According to ωB97X-D3(BJ), the activated complex in the gas-phase protolytic reaction NbI5 + HN(CH3)2 → Nb(N(CH3)2)I4 + HI (spin multiplicity 1, reaction step 2/2) has a d(Nb–I) for the bond broken by the reaction of 4.36 Å, a Mayer bond order (MBO) of the Nb–I bond cleaved during the reaction of 0.10, a d(H–N) for the bond broken by the reaction of 1.38 Å, a Mayer bond order (MBO) of the H–N bond cleaved during the reaction of 0.27, a Nb-N bond distance (bond that forms during the reaction) of 2.06 Å and a Mayer bond order (MBO) of the Nb–N bond created during the reaction of 0.83.